Within PBEsol on r2SCAN+rVV10 geometries, (Ca, Hf) co-substituted perovskite SrTiO3 (6 Ca on Sr sites and 6 Hf on Ti sites per 8 formula units) (space group P1, single quasi-random configuration, relaxed stress-free cell, referred to pseudocubic axes a ≤ b ≤ c) (remark: this method missed its lab check) is found to have an ε∞,aa of 4.74, an ε∞ along b of 4.79 and an optical-frequency dielectric constant for E ∥ c of 4.69.
Within DFT (PBEsol), anatase-type TiO2 with 4 substitutional P and 1 vacancy, all on the Ti sublattice, per 12-formula-unit cell (lowest-energy configuration found, zero stress, space group P1, axes of the ideal anatase cell with a ≤ b) (remark: the same calculation in PBEsol on the r2SCAN+rVV10 structure missed its lab check; the anatase cell is partly reconstructed) is found to have an ε∞,aa of 4.79, an ε∞ along b of 4.77 and an optical-frequency dielectric constant for E ∥ c of 4.54.
Within DFT (PBEsol), rocksalt CaO with 2 Ca replaced by Ba in a supercell of 16 formula units (one quasi-random cell, stress-free, space group Fmmm, pseudocubic axes a ≤ b ≤ c) (remark: the same calculation in PBEsol on the r2SCAN+rVV10 structure missed its lab check) is found to have an ε∞,aa of 3.96, an ε∞ along b of 3.96 and an optical-frequency dielectric constant for E ∥ c of 3.96.
Ruddlesden-Popper Sr4Ti3O10 with 2 La for Sr and 2 Na for Sr in 2 formula units (lowest arrangement found, stress-free, space group Pc, the ideal Ruddlesden-Popper cell's axes a ≤ b) was studied in DFT-LDA (remark: the same calculation in PBEsol on the r2SCAN+rVV10 structure missed its lab check; the Ruddlesden-Popper cell can't hold tilts that may lower it; its symmetry isn't settled), where its ε∞,aa equals 5.59, its ε∞ along b equals 5.59 and its optical-frequency dielectric constant for E ∥ c equals 5.06.
(Ca, Zr) co-substituted perovskite SrTiO3 (4 Ca on Sr sites and 4 Zr on Ti sites per 8 formula units) (space group P1, single quasi-random configuration, relaxed stress-free cell, referred to pseudocubic axes a ≤ b ≤ c) was studied in DFT (PBEsol) (remark: the same calculation in PBEsol on the r2SCAN+rVV10 structure missed its lab check), where its ε∞,aa equals 5.26, its ε∞ along b equals 5.20 and its optical-frequency dielectric constant for E ∥ c equals 5.19.
Within DFT (PBEsol), anatase-structured TiO2–GeO2 ordered as a (100) superlattice (3 and 1 cation planes in turn, stress-free, space group Pmma, the ideal anatase cell's axes) (remark: the same calculation in PBEsol on the r2SCAN+rVV10 structure missed its lab check) is found to have an ε∞,aa of 6.09, an ε∞ along b of 6.08 and an optical-frequency dielectric constant for E ∥ c of 5.77.
Within DFT (PBEsol), perovskite SrZrO3 with 1 In_Zr and 1 Nb_Zr substitutions in 8 formula units (zero-stress geometry in P-1, lowest-energy atomic arrangement found, axes chosen so that apc ≤ bpc ≤ cpc) (remark: the same calculation in PBEsol on the r2SCAN+rVV10 structure missed its lab check) is found to have an ε∞,aa of 4.70, an ε∞ along b of 4.72 and an optical-frequency dielectric constant for E ∥ c of 4.72.
(Na, Ta) co-substituted perovskite CaTiO3 (4 Na on Ca sites and 4 Ta on Ti sites per 8 formula units) (space group P1, single quasi-random configuration, relaxed stress-free cell, referred to pseudocubic axes a ≤ b ≤ c) was studied in PBEsol on r2SCAN+rVV10 geometries (remark: this method missed its lab check), where its ε∞,aa equals 5.67, its ε∞ along b equals 5.61 and its optical-frequency dielectric constant for E ∥ c equals 5.52.
perovskite CaTiO3 with 2 Bi for Ca and 1 Ca vacancy in 8 formula units (lowest arrangement found, stress-free, space group Pm, pseudocubic axes a ≤ b ≤ c) was studied in PBEsol on r2SCAN+rVV10 geometries (remark: this method missed its lab check), where its ε∞,aa equals 6.71, its ε∞ along b equals 6.53 and its optical-frequency dielectric constant for E ∥ c equals 6.67.
Within PBEsol on r2SCAN+rVV10 geometries, perovskite BaZrO3 with 1 Mg_Zr and 2 Nb_Zr substitutions in 8 formula units (zero-stress geometry in P4/m, lowest-energy atomic arrangement found, axes chosen so that apc ≤ bpc ≤ cpc) (remark: this method missed its lab check; its symmetry isn't settled) is found to have an ε∞,aa of 5.00, an ε∞ along b of 5.00 and an optical-frequency dielectric constant for E ∥ c of 5.00.
Within DFT-LDA, (Ba, Zr) co-substituted perovskite SrTiO3 (6 Ba on Sr sites and 6 Zr on Ti sites per 8 formula units) (SG Cm, 1 SQS, stress = 0, pseudocubic a ≤ b ≤ c) (remark: the same calculation in PBEsol on the r2SCAN+rVV10 structure missed its lab check) is found to have an ε∞,aa of 5.17, an ε∞ along b of 5.17 and an optical-frequency dielectric constant for E ∥ c of 5.00.
Within PBEsol on r2SCAN+rVV10 geometries, a BaTiO3–BaZrO3 perovskite superlattice with (001) orientation (2 and 2 cation planes in turn, stress-free, space group Pnc2, pseudocubic axes a ≤ b) (remark: this method missed its lab check) is found to have an ε∞,aa of 5.10, an ε∞ along b of 5.10 and an optical-frequency dielectric constant for E ∥ c of 5.37.
Within PBEsol on r2SCAN+rVV10 geometries, CaTiO3 perovskite, Ca site shared with 1 Bi and 1 K per 8 formula units (lowest-total-energy arrangement found, relaxed lattice and positions, Pmm2, c ≥ b ≥ a in pseudocubic axes) (remark: this method missed its lab check; functionals give different space groups) is found to have an ε∞,aa of 6.18, an ε∞ along b of 6.00 and an optical-frequency dielectric constant for E ∥ c of 5.60.
rock-salt MgO with 1 Ti for Mg and 2 Li for Mg in 16 formula units (lowest arrangement found, stress-free, space group I4/mmm, pseudocubic axes a ≤ b ≤ c) was studied in DFT-LDA (remark: the same calculation in PBEsol on the r2SCAN+rVV10 structure missed its lab check), where its ε∞,aa equals 3.43, its ε∞ along b equals 3.43 and its optical-frequency dielectric constant for E ∥ c equals 3.43.
Within DFT-LDA, Ruddlesden-Popper Sr4Hf3O10 ((001) film at -2% biaxial strain, space group P21/c, the ideal Ruddlesden-Popper cell's axes a ≤ b) (remark: the same calculation in PBEsol on the r2SCAN+rVV10 structure missed its lab check; the Ruddlesden-Popper cell can't hold tilts that may lower it) is found to have an ε∞,aa of 4.30, an ε∞ along b of 4.30 and an optical-frequency dielectric constant for E ∥ c of 4.36.
Within DFT (PBEsol), perovskite SrZrO3 with 6 Hf for Zr in 8 formula units (one quasi-random cell, stress-free, space group P21/m, pseudocubic axes a ≤ b ≤ c) (remark: the same calculation in PBEsol on the r2SCAN+rVV10 structure missed its lab check) is found to have an ε∞,aa of 4.48, an ε∞ along b of 4.51 and an optical-frequency dielectric constant for E ∥ c of 4.51.
Within DFT (PBEsol), (Na, Ta) co-substituted perovskite SrTiO3 (2 Na on Sr sites and 2 Ta on Ti sites per 8 formula units) (SG Cm, 1 SQS, stress = 0, pseudocubic a ≤ b ≤ c) (remark: the same calculation in PBEsol on the r2SCAN+rVV10 structure missed its lab check) is found to have an ε∞,aa of 5.68, an ε∞ along b of 5.79 and an optical-frequency dielectric constant for E ∥ c of 5.79.
Within DFT-LDA, BaTiO3 perovskite with 1 W on Ti sites and 1 barium vacancy per 8 f.u. (zero-stress geometry in R3m, lowest-energy atomic arrangement found, axes chosen so that apc ≤ bpc ≤ cpc) (remark: the same calculation in PBEsol on the r2SCAN+rVV10 structure missed its lab check) is found to have an ε∞,aa of 6.25, an ε∞ along b of 6.25 and an optical-frequency dielectric constant for E ∥ c of 6.25.
anatase TiO2 with 4 Sb for Ti and 1 Ti vacancy in 16 formula units (lowest arrangement found, stress-free, space group P1, the ideal anatase cell's axes a ≤ b) was studied in DFT (PBEsol) (remark: the same calculation in PBEsol on the r2SCAN+rVV10 structure missed its lab check), where its ε∞,aa equals 5.64, its ε∞ along b equals 5.58 and its optical-frequency dielectric constant for E ∥ c equals 5.43.
(Er, Ta) co-doped anatase TiO2 (1 Er_Ti + 1 Ta_Ti in 16 f.u.) (lowest-energy configuration found, zero stress, space group P1, axes of the ideal anatase cell with a ≤ b) was studied in DFT-LDA (remark: the same calculation in PBEsol on the r2SCAN+rVV10 structure missed its lab check), where its ε∞,aa equals 6.54, its ε∞ along b equals 6.50 and its optical-frequency dielectric constant for E ∥ c equals 5.94.
Ba5Sn4O13 (Ruddlesden-Popper) (cell and ions fully relaxed at 0 GPa, I4/mmm, Ruddlesden-Popper prototype axes ordered a ≤ b) was studied in DFT (PBEsol) (remark: the same calculation in PBEsol on the r2SCAN+rVV10 structure missed its lab check; its symmetry isn't settled), where its ε∞,aa equals 4.73, its ε∞ along b equals 4.73 and its optical-frequency dielectric constant for E ∥ c equals 4.77.